Simulation summary

tetragonal Ni2RhSc in P4/mmm, on the lattice of ScRhPt2
functional: DFT-LDA
DOS within ~0.2 eV of E_F: 1.340 states/eV per atom
mean carrier speed at the Fermi energy: 2.317 10⁵ m/s
near-E_F spin polarization: -20.46 %
maximum site-projected spin moment: 0.300 Bohr magnetons

Ni6Cu2C in Fm-3m
functional: revTPSS
DOS within ~0.2 eV of E_F: 1.012 states/eV per atom

cubic ordered ScSe0.75S0.25 in Pm-3m
functional: DFT-LDA
remark: doubtful: the k-mesh, or the interpolation on it, may be too coarse
DOS within ~0.2 eV of E_F: 0.535 states/eV per atom

orthorhombic Zn3Si in Pmm2, on the lattice of Cu3Si
functional: HSE06 hybrid DFT
DOS within ~0.2 eV of E_F: 0.263 states/eV per atom
mean carrier speed at the Fermi energy: 11.55 10⁵ m/s

orthorhombic Ru2Nb in Immm
functional: DFT (PBEsol)
DOS within ~0.2 eV of E_F: 1.327 states/eV per atom
mean carrier speed at the Fermi energy: 3.500 10⁵ m/s
G_VRH: 88.22 GPa
isotropic Young's modulus in the Voigt–Reuss–Hill (VRH) scheme: 238.3 GPa
Voigt-Reuss-Hill Poisson ratio ν_VRH: 0.351
polycrystalline longitudinal sound velocity: 5.892 km/s

TiPt2Ni in P4/mmm, on the lattice of ZrPt2Ni
functional: r2SCAN meta-GGA
DOS within ~0.2 eV of E_F: 0.391 states/eV per atom
mean carrier speed at the Fermi energy: 2.386 10⁵ m/s
maximum site-projected spin moment: 0.000 Bohr magnetons

orthorhombic Nb2AlC2 in Immm, on the lattice of ZrNb2C2
functional: HSEsol+SOC
DOS within ~0.2 eV of E_F: 0.363 states/eV per atom

orthorhombic NiPtIrZr in Pmmm
functional: rMS-RPBEl
remark: doubtful: the cells may be in different spin or electronic states, so their differences needn't come from the stated change
DOS within ~0.2 eV of E_F: 0.528 states/eV per atom
mean carrier speed at the Fermi energy: 3.570 10⁵ m/s

hexagonal Au2Ni3Y in P6/mmm, on the lattice of YNi3Cu2
functional: r2SCAN meta-GGA
DOS within ~0.2 eV of E_F: 0.725 states/eV per atom
near-E_F spin polarization: -41.32 %
maximum site-projected spin moment: 0.185 Bohr magnetons

trigonal InLuY2Mg2 in P-3m1, +1.5% biaxial strain in the (0001) plane
functional: r2SCAN meta-GGA
DOS within ~0.2 eV of E_F: 0.730 states/eV per atom
energy difference ΔE with respect to the unstrained lattice: 5.148 meV per atom
average of the two in-plane principal stresses (tension taken as positive): 1.999 GPa

tetragonal NiSi2 in I4/mcm, on the lattice of NiAl2
functional: WC
DOS within ~0.2 eV of E_F: 0.445 states/eV per atom

tetragonal Zn2Pt6N in P4/mmm, on the lattice of Ni6Zn2N
functional: HSE06 hybrid DFT
DOS within ~0.2 eV of E_F: 0.226 states/eV per atom

Ba4ZnCd in Cmmm, -4.5% biaxial strain in the (001) plane, other dimensions held
functional: HSE06 hybrid DFT
DOS within ~0.2 eV of E_F: 0.836 states/eV per atom
energy difference ΔE with respect to the unstrained lattice: 22.71 meV per atom
average of the two in-plane principal stresses (tension taken as positive): -1.907 GPa

tetragonal AlTa8 in I4/mmm, +1% biaxial strain in the (001) plane, other dimensions held
functional: r2SCAN+SOC
DOS within ~0.2 eV of E_F: 1.010 states/eV per atom
energy difference ΔE with respect to the unstrained lattice: 4.701 meV per atom
average of the two in-plane principal stresses (tension taken as positive): 3.957 GPa

Ca2Rh3Sb in R-3m, on the lattice of Ca2Rh3As
functional: r2SCAN+D3(BJ)
DOS within ~0.2 eV of E_F: 0.480 states/eV per atom

tetragonal GaNbSc2C in P4/mmm
functional: DFT-LDA
DOS within ~0.2 eV of E_F: 0.569 states/eV per atom

orthorhombic BiHgRb2 in Cmcm
functional: SG4
DOS within ~0.2 eV of E_F: 0.587 states/eV per atom

Ba2AuCu in P4/mmm
functional: rev-vdW-DF2
DOS within ~0.2 eV of E_F: 0.901 states/eV per atom

orthorhombic AgW5 in Cmmm, +1% biaxial strain in the (001) plane
functional: HSE06 hybrid DFT
DOS within ~0.2 eV of E_F: 0.587 states/eV per atom
energy difference ΔE with respect to the unstrained lattice: 4.792 meV per atom
average of the two in-plane principal stresses (tension taken as positive): 4.580 GPa

Ta2NbRu in P4/mmm, -2.25% biaxial strain in the (100) plane
functional: r2SCAN meta-GGA
DOS within ~0.2 eV of E_F: 0.492 states/eV per atom
mean carrier speed at the Fermi energy: 5.689 10⁵ m/s
energy difference ΔE with respect to the unstrained lattice: 18.78 meV per atom
average of the two in-plane principal stresses (tension taken as positive): -8.312 GPa

CdY2Ag in P4/mmm, -2.4% biaxial strain in the (001) plane
functional: mBEEF
DOS within ~0.2 eV of E_F: 0.681 states/eV per atom
mean carrier speed at the Fermi energy: 4.154 10⁵ m/s
energy difference ΔE with respect to the unstrained lattice: 6.819 meV per atom
average of the two in-plane principal stresses (tension taken as positive): -1.739 GPa

tetragonal Al2Mg2Ca in I4/mmm
functional: LAK
DOS within ~0.2 eV of E_F: 0.418 states/eV per atom

rhombohedral Mo2V3 in R-3m, -2.25% uniaxial strain along [0001]
functional: DFT-LDA
DOS within ~0.2 eV of E_F: 0.855 states/eV per atom
energy difference ΔE with respect to the unstrained lattice: 2.907 meV per atom
longitudinal stress in uniaxial tension (+) or compression (−): -2.567 GPa

Zr4GaSi in I422
functional: MS2
DOS within ~0.2 eV of E_F: 0.757 states/eV per atom

rhombohedral SnPdAu2 in R3m, on the lattice of Au2CuSn
functional: HSE03
DOS within ~0.2 eV of E_F: 0.326 states/eV per atom
mean carrier speed at the Fermi energy: 9.886 10⁵ m/s

monoclinic VTaHfSi6 in P2
functional: DFT (PBEsol)
DOS within ~0.2 eV of E_F: 0.266 states/eV per atom
G_VRH: 136.4 GPa
isotropic Young's modulus in the Voigt–Reuss–Hill (VRH) scheme: 324.4 GPa
Voigt-Reuss-Hill Poisson ratio ν_VRH: 0.189
polycrystalline longitudinal sound velocity: 6.875 km/s
polycrystalline shear wave velocity: 4.256 km/s

tetragonal AlCu2Pt in P4/mmm, on the lattice of NiCu2Al
functional: PBEsol+SOC
DOS within ~0.2 eV of E_F: 0.378 states/eV per atom
mean carrier speed at the Fermi energy: 6.332 10⁵ m/s

rhombohedral NiTiSi4 in R-3m, -1.5% uniaxial strain along [11-20]
functional: HSE06 hybrid DFT
DOS within ~0.2 eV of E_F: 0.264 states/eV per atom
energy difference ΔE with respect to the unstrained lattice: 1.538 meV per atom
longitudinal stress in uniaxial tension (+) or compression (−): -2.376 GPa

tetragonal Ni2PtSi2 in P4/mbm
functional: LDA (VWN)
DOS within ~0.2 eV of E_F: 0.165 states/eV per atom

orthorhombic Al4YMg in Immm
functional: LDA (VWN)
DOS within ~0.2 eV of E_F: 0.369 states/eV per atom

tetragonal Al3Cu4Mo in P4/mmm
functional: mTASK
DOS within ~0.2 eV of E_F: 0.446 states/eV per atom

RbAgAsCl6 in C2, on the lattice of KAgAsCl6
functional: HSE06 hybrid DFT
remark: doubtful: the average over energy may be far from the value at the Fermi level itself, and can even change the other way
DOS within ~0.2 eV of E_F: 0.512 states/eV per atom